First-principles data

compound & space group & case & functional & remark & result \\
\hline
diamond cubic Si & Fd$\bar{3}$m, #227 & substitutional O dopant (O$_{Si}$), μ$_i$ = μ$_i$(pure element) for every species & DFT-HSE06 & not checked against measurements & formation energy for E$_F$ in the middle of the band gap -0.10 eV; q minimizing the formation energy E$_f$(q) at E$_F$ = E$_g$/2 above the VBM 0.00 e; formation energy E$_f$ of the defect with charge 0 for a Fermi level at the top of the valence band -0.10 eV; formation energy E$_f$ of the defect with charge -1 for a Fermi level at the top of the valence band 0.72 eV \\
t-ZrO$_2$ & - & Ge on the Zr site (Ge$_{Zr}$), μ$_i$ = μ$_i$(pure element) for every species & r2SCAN with HSE06 band edges & not checked against measurements & formation energy for E$_F$ in the middle of the band gap 6.21 eV; q minimizing the formation energy E$_f$(q) at E$_F$ = E$_g$/2 above the VBM 0.00 e \\
trigonal YOF & - & Ta interstitial defect (Ta$_{i}$), μ$_i$ = μ$_i$(pure element) for every species & DFT-HSE06 & a lower state may be missing; a hybrid suits this metal reservoir poorly; not checked against measurements & formation energy for E$_F$ in the middle of the band gap 4.00 eV; q minimizing the formation energy E$_f$(q) at E$_F$ = E$_g$/2 above the VBM 3 e; formation energy E$_f$ of the defect with charge +3 for a Fermi level at the top of the valence band -5.95 eV; formation energy E$_f$ of the defect with charge +2 for a Fermi level at the top of the valence band -2.27 eV; formation energy E$_f$ of the defect with charge +1 for a Fermi level at the top of the valence band 1.78 eV \\
YAG (Y3Al5O12) & Ia-3d & Mo on Y's site, with the pure elements as reservoirs & r2SCAN with HSE06 band edges & not checked against measurements & formation energy for E$_F$ in the middle of the band gap 6.36 eV; q minimizing the formation energy E$_f$(q) at E$_F$ = E$_g$/2 above the VBM 1 e \\
Pb2ZrTiO6 & R3m & C on O's site, on the 9b site with 1 Zr + 1 Ti + 1 Pb neighbours at a mean 2.19 Å, with the pure elements as reservoirs & rev-vdW-DF2 with HSE06 band edges & an unsure finite-size correction; not checked against measurements & formation energy for E$_F$ in the middle of the band gap 5.48 eV; q minimizing the formation energy E$_f$(q) at E$_F$ = E$_g$/2 above the VBM 6 e \\
wurtzite CdS & P6$_3$mc, #186 & Ni on the Cd site (Ni$_{Cd}$), μ$_i$ = μ$_i$(pure element) for every species & DFT-HSE06 & a hybrid suits this metal reservoir poorly; not checked against measurements & formation energy for E$_F$ in the middle of the band gap 0.43 eV; q minimizing the formation energy E$_f$(q) at E$_F$ = E$_g$/2 above the VBM 0.00 e; formation energy E$_f$ of the defect with charge 0 for a Fermi level at the top of the valence band 0.43 eV \\
alpha-Al$_2$O$_3$ & - & Cr interstitial defect (Cr$_{i}$), μ$_i$ = μ$_i$(pure element) for every species & r2SCAN with HSE06 band edges & a lower state may be missing; not checked against measurements & formation energy for E$_F$ in the middle of the band gap 5.05 eV; q minimizing the formation energy E$_f$(q) at E$_F$ = E$_g$/2 above the VBM 2 e \\
ZnInGaO$_4$ & R3m, #160 & Be on the In site (Be$_{In}$), μ$_i$ = μ$_i$(pure element) for every species & rev-vdW-DF2 with HSE06 band edges & not checked against measurements & formation energy for E$_F$ in the middle of the band gap 0.82 eV; q minimizing the formation energy E$_f$(q) at E$_F$ = E$_g$/2 above the VBM -1 e \\